Crystal	Symmetry	System	experimental value	Theory	Remark	ΔEf [eV/atom]
GaPO4	I-4	-	GaPO4 (trigonal, P3121): formation enthalpy -1413 kJ/mol	SevenNet-l3i5 (machine-learned potential)	-	-2.13
HfSnO4	Pmn21	-	-	PBEsol	-	-2.62
PbGeSi4C4Sn2	Cm	-	-	PET-OMAD-S (machine-learned potential)	-	0.41
YCI	C2/m	-	-	MACE-MPA-0 (machine-learned potential)	doubtful: it includes the strain energy of another functional's geometry	-0.98
VCrSe2	P-3m1	-	-	PBEsol	not the ground state	-0.37
B1 CaSe	-	-	formation enthalpy -368.2 kJ/mol (B1, 298.15 K)	PBEsol	-	-2.05
NbMoN2	P-6m2	-	-	SevenNet-l3i5 (machine-learned potential)	-	-0.59
ordered Hf0.25Zr0.25Ti0.5O2	Cm	-	-	PBEsol	-	-3.33
ordered In0.125Ga0.5Al0.375Sb0.5As0.5	Pm	-	-	PBEsol+D3(BJ)	doubtful: it includes the strain energy of another functional's geometry	-0.12
ordered AlAs0.8Sb0.2	R3m	-	-	PBEsol	-	-0.34
PbSiGe2	R3m	-	-	PBE+rVV10L	doubtful: it includes the strain energy of another functional's geometry	0.26
HfSnZr2O8	-	free-standing 2D crystal	-	r2SCAN	doubtful: it includes the strain energy of another functional's geometry	-3.04
In2Ga3As4Sb	Cm	-	-	PBEsol	-	-0.21
CsRbPt3S4	Fmm2	-	-	PET-OMat-S (machine-learned potential)	-	-0.73
BaSrTi2O6	P4/mmm	-	-	PBE	doubtful: it includes the strain energy of another functional's geometry	-3.08
ordered W0.5Mo0.5N	Pmm2	-	-	r2SCAN+SOC	doubtful: it includes the strain energy of another functional's geometry	-0.27